Calculated properties

Sr3Sn2O7 (100)/K2MgH4 (001) | r²SCAN+rVV10 | work of separation 0.853 J/m² | shortest film–substrate distance 2.58 Å | interface dipole barrier 0.0547 eV
RuO2 (101)/SrNb2O6 (101) | r²SCAN+rVV10 (remark: this method failed a lab check: work of separation) | work of separation 1.25 J/m²
Pt (001) coating on Sr-terminated SrHfO3 (101) (orthorhombic perovskite structure) | r²SCAN+rVV10 with HSE06 band edges | Schottky barrier Φ_n 2.95 eV
Li (110)/HfB12 (111), lattice match 4 | r²SCAN+rVV10 | shortest film–substrate distance 2.23 Å
hexagonal BN (0001)/YCuS2 (100) | r²SCAN+rVV10 | work of separation 0.254 J/m² | shortest film–substrate distance 3.40 Å | interface dipole barrier -0.136 eV
P63/mmc GaS(0001) on Pmmn CrSBr(001) | r²SCAN+rVV10 with HSE06 band edges | VBO (GaS − CrSBr) 0.795 eV | CBO (GaS − CrSBr) 1.34 eV
Pb on CdSe(0001) | r²SCAN with HSE06 band edges (remark: this method failed a lab check: a barrier's change between two contacts on one III–V crystal; this method failed a lab check: a barrier's change between two nitrides or other such compounds on Si or Ge) | Schottky barrier Φ_n -0.248 eV | Schottky barrier Φ_p 1.66 eV
LaS (100)/RuAl (100) | r²SCAN+rVV10 | work of separation 3.13 J/m² | shortest film–substrate distance 2.59 Å | work function of LaS minus that of RuAl -2.49 eV
AlAs (111)A/rhombohedral Al2O3 (0001) heterostructure | r²SCAN+rVV10 with HSE06 band edges | VBO (AlAs − Al2O3) 3.10 eV | CBO (AlAs − Al2O3) -3.12 eV
Pt (111)/BaHI (001) | r²SCAN+rVV10 (remark: this method failed a lab check: work of separation) | work of separation 0.772 J/m²
CuSe2 (010) on top of hexagonal GaN (11-20) | r²SCAN+rVV10 with HSE06 band edges (remark: this method failed a lab check: a barrier's change between two metals on one substrate) | Schottky barrier Φ_n 1.80 eV | Schottky barrier Φ_p 1.40 eV
HfY4N5 (#87) | r2SCAN meta-GGA | magnetic moment 0.00 μB/atom